Simulation summary

At the r2SCAN+rVV10 level, the reaction Sn-O-H* + GaMe3 → Sn-O-GaMe2* + CH4 (next cycle's ligand exchange; following O-H* + SnCl4 → O-SnCl3* + HCl and then O-SnCl3* + H2O → O-SnCl2(OH)* + HCl and then O-SnCl2(OH)* + H2O → O-SnCl(OH)2* + HCl and then O-SnCl(OH)2* + H2O → O-Sn(OH)3* + HCl; the grafted Sn is bonded to one O and one OH of the surface) on (101)-oriented alpha-cristobalite SiO2 with a silanol number of 4.9 OH/nm2 (all single silanols) (cell area 1.63 nm²) (remark: the starting surface has a lower form) shows a vacuum-referenced highest occupied level of the reacted slab once any volatile product has desorbed of -6.47 eV, a vacuum-referenced LUMO level of the slab after the step and desorption of any gaseous product of -2.83 eV and an outward dipole of the supercell after the reaction and removal of any gaseous by-product, minus that of the pre-reaction surface of -0.03 e Å.